DFT results

| compound | symmetry | method | bulk modulus [GPa] |
|---|---|---|---|
| LiNb3O6 | P63/mcm | r2SCAN | 104 |